Simulation summary

Within optB86b-vdW, Cu on the Pd site (Cu_{Pd}) in HfMgPd2 (P6_3/mmc) (substitution level 1/16) is found to have a N(E) within ~0.4 eV of E_F of 0.597 states/eV per atom.